First-principles data

Crystal  Space group  System  Method  Remark  Result
α-quartz SiO2  P3221, trigonal  sulfur–vacancy complex (SO–VSi), ground-state structure at each charge state q  DFT-HSE06  depends on the cell's size; not checked against measurements  change in defect formation energy at -1.5% volumetric strain under hydrostatic deformation, charge state 0 -72 meV; change in defect formation energy at +1.5% volumetric strain under hydrostatic deformation, charge state 0 85 meV; change in defect formation energy at -2% biaxial strain in the (001) plane for charge state 0 7 meV; E_form(ε = -1%) − E_form(ε = 0), uniaxial σ ∥ [100], q = 0, lowest-energy orientation -48 meV; E_form(ε = +1%) − E_form(ε = 0), uniaxial σ ∥ [100], q = 0, lowest-energy orientation -81 meV
m-HfO2  -  carbon–scandium complex (CO–ScHf), ground-state structure at each charge state q  DFT-HSE06  the spin is unsure; the supercell may bias an open shell's anisotropy; not checked against measurements  shift of the defect formation energy on -1.5% hydrostatic volume change, q = +1, Fermi level pinned at the valence band maximum -3 meV; shift of the defect formation energy on +1.5% hydrostatic volume change, q = +1, Fermi level pinned at the valence band maximum -18 meV; strain-induced shift in formation energy under -2% in-plane biaxial strain on (001), q = +1, EF = E_VBM -77 meV; strain-induced shift in formation energy under +2% in-plane biaxial strain on (001), q = +1, EF = E_VBM 0 meV; ΔEf (q = +1, EF = E_VBM) at -1% strain under uniaxial stress along [100] 18 meV; ΔEf (q = +1, EF = E_VBM) at +1% strain under uniaxial stress along [100] -24 meV